Simulation summary

Within LDA, Zr3Ti3Ge2Si (P-62m) is found to have a density of states within about 0.2 eV of the Fermi energy of 0.637 states/eV per atom.

Ba2Sb (I4/mmm) (-1.5% uniaxial strain along [110]) was studied in r2SCAN (remark: doubtful), where its density of states within about 0.2 eV of the Fermi energy equals 0.461 states/eV per atom.

Cu2BaP2 (P4/nmm) was studied in LDA (VWN), where its density of states within about 0.2 eV of the Fermi energy equals 0.383 states/eV per atom.

GaZnSrBa (R3m) was studied in HSE06, where its density of states within about 0.2 eV of the Fermi energy equals 0.891 states/eV per atom and its average v_F equals 2.682 10⁵ m/s.

Within WC, Sc2AsTe (P63/mmc) (-2% biaxial strain in the (0001) plane) is found to have a density of states within about 0.2 eV of the Fermi energy of 0.527 states/eV per atom.

ZnScBa (P4/mmm) was studied in PBEsol, where its density of states within about 0.2 eV of the Fermi energy equals 1.354 states/eV per atom, its VRH shear modulus G equals 19.54 GPa, its Young's modulus E in the Hill approximation equals 48.52 GPa, its C11 equals 52.30 GPa, its C12 equals 11.82 GPa and its C13 equals 25.36 GPa.

IrCrTe (Cmcm) (+1.2% shear strain between [010] and [001]) was studied in rVV10, where its density of states within about 0.2 eV of the Fermi energy equals 0.432 states/eV per atom, its strain energy per atom equals 0.268 meV per atom and its τ equals 0.344 GPa.

Mo5Cu (Cmmm) (on the lattice of TiMo5) was studied in HSE06, where its density of states within about 0.2 eV of the Fermi energy equals 0.687 states/eV per atom.